DFT results

non-crystalline HfO2 with 6.7 surface OH groups per square nanometer, reaction O-H* + Ru(EtCp)2 → O-Ru(EtCp)* + EtCpH (Ru(EtCp)2 = bis(ethylcyclopentadienyl)ruthenium) at a full inhibitor layer of 3-hexyne (bound by hexyne + H* → C6H11*; 2.5 per nm²), 10 Pa gas pressure, 1.19 nm² cell / transition-state theory on r2SCAN+rVV10 (remark: not checked against measurements; from a constrained structure, not a true saddle; one patch of a glass that a learned potential made; with estimated vibrations) / log10 of the net rate per site in s⁻¹ at 150 °C, ignoring competing reactions -24.9 / log10 of the net rate per site in s⁻¹ at 250 °C, ignoring competing reactions -20.5 / log10 of the net rate per site in s⁻¹ at 350 °C, ignoring competing reactions -17.5
amorphous SiO2 with 4.1 OH per nm², reaction O-H* + HfCl4 → O-HfCl3* + HCl at a full inhibitor layer of tris(dimethylamino)(methyl)silane (bound by SiMe(NMe2)3 + H* → SiC5H15N2* + C2H7N; 1.4 per nm²), 1.45 nm² cell, gas at 10 Pa / transition-state theory on HSE06-D3(BJ)//r2SCAN+rVV10 (remark: not checked against measurements; one patch of a glass that a learned potential made; the slab has a lower form; with estimated vibrations) / log10 of the net rate per site in s⁻¹ at 150 °C, ignoring competing reactions 1.2 / log10 of the net rate per site in s⁻¹ at 250 °C, ignoring competing reactions 1.0 / log10 of the net rate per site in s⁻¹ at 350 °C, ignoring competing reactions 0.8
non-crystalline InGaZnO4 with 6.9 surface OH groups per square nanometer, reaction [C6H6N]* + MoO2Cl2 → Cl* + [C6H6N]MoO2Cl at a full inhibitor layer of aniline (bound by aniline + OH* → C6H6N* + H2O; 4.3 per nm²), less one molecule per cell,, 10 Pa gas pressure, 1.16 nm² cell / transition-state theory on optB88-vdW//r2SCAN+rVV10 (remark: not checked against measurements; an unconfirmed saddle; in the adsorbed product the ligand only bridges to the surface; one patch of a glass that a learned potential made; the slab has a lower form; with estimated vibrations) / log10 of the net rate per site in s⁻¹ at 250 °C, ignoring competing reactions -4.7 / log10 of the net rate per site in s⁻¹ at 400 °C, ignoring competing reactions -2.6 / log10 of the net rate per site in s⁻¹ at 550 °C, ignoring competing reactions -1.2
non-crystalline Si3N4 with 4.3 surface NH2 and 4.3 surface NH per square nanometer, reaction [C5H7O2]* + RuCpEt(CO)2 → [C5H7O2]Ru(C5H5)Et(CO)* + CO (RuCpEt(CO)2 = dicarbonyl(cyclopentadienyl)(ethyl)ruthenium) at a full inhibitor layer of acetylacetone (enol) (bound by Hacac + NH2* → C5H7O2* + NH3; 3.4 per nm²), 10 Pa gas pressure, 1.16 nm² cell / transition-state theory on HSE06-D3(BJ)//r2SCAN+rVV10 (remark: not checked against measurements; an unconfirmed saddle; its edge-sharing tetrahedra may be unusually reactive; one patch of a glass that a learned potential made; the slab has a lower form; with estimated vibrations) / log10 of the net rate per site in s⁻¹ at 150 °C, ignoring competing reactions -24.2 / log10 of the net rate per site in s⁻¹ at 250 °C, ignoring competing reactions -20.1 / log10 of the net rate per site in s⁻¹ at 350 °C, ignoring competing reactions -17.3
bare W(110), reaction Si(nPr)(OMe)3 → Si(nPr)(OMe)2* + OMe* (Si(nPr)(OMe)3 = trimethoxy(propyl)silane), 1.13 nm² cell, gas at 10 Pa / transition-state theory on rev-vdW-DF2//r2SCAN+rVV10 (remark: this method missed its lab check on sticking probabilities; the adsorbed molecule has a nearly broken bond) / log10 of the net rate per site in s⁻¹ at 150 °C, ignoring competing reactions 4.3 / log10 of the net rate per site in s⁻¹ at 250 °C, ignoring competing reactions 4.3 / log10 of the net rate per site in s⁻¹ at 350 °C, ignoring competing reactions 4.1 / log10 of the net rate per site in s⁻¹ at 450 °C, ignoring competing reactions 1.7
amorphous Al2O3 with 7.2 OH per nm², reaction OH* + PhSH → SPh* + H2O (PhSH = benzenethiol), 1.11 nm² cell, gas at 10 Pa / transition-state theory on ωB97M-V//r2SCAN+rVV10 (remark: r2SCAN+rVV10 missed its lab check on sticking probabilities; a lower path may exist; one patch of a glass that a learned potential made; the slab has a lower form) / log10 of the net rate per site in s⁻¹ at 150 °C, ignoring competing reactions -0.2 / log10 of the net rate per site in s⁻¹ at 250 °C, ignoring competing reactions -0.6 / log10 of the net rate per site in s⁻¹ at 350 °C, ignoring competing reactions -0.8 / log10 of the net rate per site in s⁻¹ at 450 °C, ignoring competing reactions -1.0
bare Cu(111), reaction [C2H4S]H* + RuO4 → [C2H4S]ORuO2(OH)* at a full inhibitor layer of ethanethiol (bound by EtSH → C2H5S* + ½ H2; 6.1 per nm²), 1.48 nm² cell, gas at 10 Pa / transition-state theory on rev-vdW-DF2//r2SCAN+rVV10 (remark: not checked against measurements; a product has no bond to the surface, and might desorb; each molecule is taken to wait as the bound ion; other bonds change too; the adsorbed precursor is ionized, so this holds only at about one per cell; with estimated vibrations) / log10 of the net rate per site in s⁻¹ at 150 °C, ignoring competing reactions -3.8 / log10 of the net rate per site in s⁻¹ at 250 °C, ignoring competing reactions -3.1 / log10 of the net rate per site in s⁻¹ at 350 °C, ignoring competing reactions -3.1
clean ruthenium (0001) surface, reaction [C2F3O2]* + Ru(tmm)(CO)3 → [C2F3O2]Ru(tmm)(CO)2* + CO (Ru(tmm)(CO)3 = tricarbonyl(trimethylenemethane)ruthenium) at a full inhibitor layer of CF3COOH (bound by CF3COOH → C2O2F3* + ½ H2; 6.3 per nm²), less one molecule per cell,, 10 Pa gas pressure, 1.57 nm² cell / transition-state theory on optB88-vdW//r2SCAN+rVV10 (remark: not checked against measurements; a higher saddle may lie on the way; an unconfirmed saddle; the separated products may be too high; with estimated vibrations) / log10 of the net rate per site in s⁻¹ at 150 °C, ignoring competing reactions -26.6 / log10 of the net rate per site in s⁻¹ at 250 °C, ignoring competing reactions -21.8 / log10 of the net rate per site in s⁻¹ at 350 °C, ignoring competing reactions -18.4